Computed values

silanol-terminated SiO<sub>2</sub> (α-cristobalite, (101) face) with 4.9 single ≡Si–OH sites per nm², C atom (in C4H12NO3Si; bonded to 2 H, O and Si) of the adsorbed product of the step O-SiMe2(NMe2)* + O3 → O-SiMe(NMe2)(CH2-OOOH)* (earlier: SiMe2(NMe2)2 binds at O-H and loses NMe2 as HNMe2), coverage 0.61 per nm²; r²SCAN ΔSCF on r²SCAN+rVV10 geometries (remark: not checked against measurements; the product may have lower forms); C 1s BE shift referenced to C attached to 3 H and one Si in BDMADMS vapor 1.99 eV; initial-state C 1s binding-energy shift vs. C bound to 3 H and Si in gas-phase bis(dimethylamino)dimethylsilane 2.68 eV; final-state contribution to the C 1s binding-energy shift relative to C bonded to 3 H and Si in gas-phase SiMe2(NMe2)2 -0.69 eV
Si(100)-(2×1), with one OH and one H on each dimer, and every OH on the same side of the row, C atom (in CO2; bonded to 2 O, and to Si of the surface) of reacted CO2 (inserted into a surface Si-Si bond), coverage 0.85 per nm²; r²SCAN ΔSCF on r²SCAN+rVV10 geometries (remark: not checked against measurements; other products may be lower; less sure, as electrons probably drifted into a level that the hole pulls down); E<sub>B</sub>(C 1s) − E<sub>B</sub>(C 1s of C bonded to 2 O in gas-phase CO<sub>2</sub>) -5.76 eV; final-state effect on the C 1s core-electron binding energy shift from C bonded to 2 O in gaseous CO<sub>2</sub> -4.39 eV
Ru(0001) (clean surface), C atom (in C2H5; bonded to 2 H and C, and to 3 Ru of the surface) of the adsorbed product of the step ZnEt2 → ZnEt* + Et*, coverage 0.99 per nm²; RPBE ΔSCF on r²SCAN+rVV10 geometries (remark: not checked against measurements; the product may have lower forms); shift in carbon 1s binding energy from that of C bonded to 3 H and C in diethylzinc (DEZ) vapor, once the pre-adsorption surface work function is added -1.03 eV
bare Mo(110), C atom (bonded to H and 2 C, and to Mo of the surface; C-C 1.44 to 1.46 Å, C-surface Mo 2.20 Å; one of 3 alike) of intact adsorbed PhSH, coverage 0.89 per nm²; r²SCAN ΔSCF on r²SCAN+rVV10 geometries (remark: not checked against measurements; at best metastable, as a reacted form is lower); core-level C 1s binding-energy shift (relative to C bonded to H and 2 C in gaseous PhSH, 1.39 and 1.39 Å from its heavy neighbours, after adding the adsorbate-free surface's work function) -1.66 eV; initial-state part of the C 1s shift (relative to C bonded to H and 2 C in gaseous PhSH, 1.39 and 1.39 Å from its heavy neighbours, after adding the adsorbate-free surface's work function) 1.09 eV; final-state (screening) part of the C 1s shift (relative to C bonded to H and 2 C in gaseous PhSH, 1.39 and 1.39 Å from its heavy neighbours, after adding the adsorbate-free surface's work function) -2.75 eV
amorphous Al2O3 with 7.2 F per nm², C atom (bonded to 3 H and C) of intact adsorbed acetic acid, coverage 0.90 per nm²; HSE06 ΔSCF on r²SCAN+rVV10 geometries (remark: not checked against measurements; one small patch, and a learned potential made the glass; the surface is metastable, as it has a lower form); C 1s core-level shift (CLS) from the line of C with bonds to 3 H and to C in gas-phase AcOH 1.15 eV
hydroxylated (-111) face of monoclinic-phase HfO<sub>2</sub> bearing 2.3 terminal and 2.3 bridging OH groups per square nanometer, C atom (bonded to 3 H and Al, and to Hf of the surface) of intact adsorbed AlMe2(OiPr), coverage 0.76 per nm²; PBEsol ΔSCF on r²SCAN+rVV10 geometries (remark: not checked against measurements); C 1s binding energy shift relative to C bonded to 3 H and Al in gas-phase AlMe2(OiPr) -1.52 eV